First-principles data

With r2SCAN, we obtain for TiWN (Cm) (-2.25% biaxial strain in the (001) plane) a cell volume per atom of 12 Å³ per atom. Calculations on MgSnO₂ (Pm) with PBE+D3(BJ) yield an a-axis lattice constant of 4.934 Å, a lattice parameter b of 3.500 Å, a unit-cell edge length c of 11.01 Å, a mass per unit volume of 4.587 g cm⁻³, a mean NN distance of 2.042 Å and a lattice parameter β (conventional cell) of 90.72 degrees. With rev-vdW-DF2, we obtain for PbBrI (P3m1) (+0.8% biaxial strain in the (0001) plane) an ε_zz (z normal to the (0001) plane) of -0.925 %. Calculations on chromium niobate (Cmcm) (on the lattice of CrVO4) with r2SCAN yield a maximum spin magnetic moment on a single atom of 2.829 μB. With MACE-MPA-0 (machine-learned potential), we obtain for Li₂TaNbO₆ (R3̄) (+1.5% uniaxial strain along [11-20]) a cell volume per atom of 11 Å³ per atom. With PBEsol, we obtain for lead iron tantalate (P4/mmm) (remark: not the ground state) an E_form of -1.8 eV per atom. Calculations on carbon dioxide (P6₄22) with GW (G0W0@PBE) yield a calculated direct gap E_g,dir of 9.406 eV. Calculations on ordered Hf₀.₅Zr₀.₅N (P4/mmm) with LDA yield a cell volume per atom of 11 Å³ per atom. With r2SCAN, we obtain for CoInSn2 (P-6m2) an E_form of 0.1 eV per atom. Calculations on SrFePbBi (I4/mmm) with PBEsol (remark: not the ground state) yield a cell volume per atom of 27 Å³ per atom. With PBE, we obtain for Al₃GaN₂As₂ (Fmm2) (+3% shear strain between [001] and [010]) a D(E) averaged from about 0.2 eV below to about 0.2 eV above E_F of 0.158 states/eV per atom, an energy relative to the unstrained structure of 3.215 meV/atom and a shear stress component of 2.106 GPa. Calculations on HfPbCSn (P3m1) with PBE yield a mass per unit volume of 9.722 g cm⁻³, a mean NN distance of 2.472 Å, an a-axis lattice constant of 3.458 Å, a unit-cell edge length c of 17.04 Å and a mean first-shell distance at the Hf site of 3.109 Å. Calculations on MgTiCo₆C₂ (P4/mmm) (+1% uniaxial strain along [100]) with PBEsol (remark: doubtful: the average over energy may be far from the value at the Fermi level itself, and can even change the other way) yield a D(E) averaged from about 0.2 eV below to about 0.2 eV above E_F of 0.443 states/eV per atom. With PBE, we obtain for WGeSi (Cm) (+2% biaxial strain in the (001) plane) an a-axis lattice constant of 13.01 Å, a lattice parameter b of 3.353 Å, a unit-cell edge length c of 8.101 Å, a mass per unit volume of 10.48 g cm⁻³, a mean NN distance of 2.647 Å and a d_min(W–first shell) of 2.649 Å. Calculations on Ga₃AsSb₂ (Imm2) (+1% uniaxial strain along [010]) with r²SCAN+rVV10 yield a calculated band gap E_g of 0.0 eV. With LDA, we obtain for GeSi₂O₆ (C2) (+1.6% uniaxial strain along [001]) a cell volume per atom of 12 Å³ per atom. With PBE, we obtain for Ba₂Co₄Ge₅ (Cmcm) a magnetization M of 0.0 μB/atom. Calculations on Pb₂ZrHfO₆ (Amm2) with MACE-MPA-0 (machine-learned potential) yield a cell volume per atom of 15 Å³ per atom. Calculations on HfZr₂Nb₂N₅ (R3m) (+1.6% biaxial strain in the (0001) plane) with r2SCAN yield an ε_zz (z normal to the (0001) plane) of -1.608 %. With PBEsol, we obtain for GeSi₂C₃ (P3m1) an elastic stiffness coefficient c33 of 508.0 GPa and an elastic stiffness coefficient c44 of 150.6 GPa. Calculations on CsCl-type RuSi (Pm-3m) with PBE yield a D(E) averaged from about 0.2 eV below to about 0.2 eV above E_F of 0.129 states/eV per atom, a G_Hill of 104.8 GPa, a VRH Young's modulus of 276.3 GPa, a relative energy vs. the P213 polymorph of 6.13 meV/atom, a polycrystalline Poisson's ratio ν (Hill average) of 0.319 and a polycrystalline P-wave velocity of 6.827 km/s. Calculations on an atomically thin sheet of ScSb₃Te₆ with PET-OMAD-S (machine-learned potential) yield an E_form of -0.4 eV per atom. With LDA, we obtain for FeCoB (Ima2) (+1.5% biaxial strain in the (001) plane) a magnetization M of 0.9 μB/atom. Calculations on SnSi₅ (P3m1) (+1% biaxial strain in the (0001) plane) with LDA yield a cell volume per atom of 22 Å³ per atom.